Simulation summary

| crystal | space group | case | functional | lowest zone-centre optic mode frequency (negative when imaginary) [cm-1] |
|---|---|---|---|---|
| TiNbSi4 | F222 | - | PET-MAD-S 1.6 (machine-learned potential) | 199.4 |
| K3LiCr2O8 | P-3m1 | - | PET-OMat-S+D3(BJ) (machine-learned potential) | 42.86 |
| Al2 In1 | Immm, orthorhombic | - | PET-MAD-S 1.6 (machine-learned potential) | 93.70 |
| N1 Ti1 | - | uniaxial ε_[110] = +1.5%, ε⊥ = 0 | GFN1-xTB (tight binding) | 269.2 |
| Al1 Ga1 In2 N4 | I-4, tetragonal | +3% (001) biaxial strain, out-of-plane dimension fixed | PBEsol | 142.3 |
| tetragonal CaWO4 | - | - | PBEsol | 76.53 |
| Co1 Ir1 Ni1 Si6 | I4mm, tetragonal | - | MACE-MPA-0 (machine-learned potential) | 92.00 |
| In1 Te1 | - | two-dimensional (2D) nanosheet, strained +1% along both in-plane axes | PW91 | 32.73 |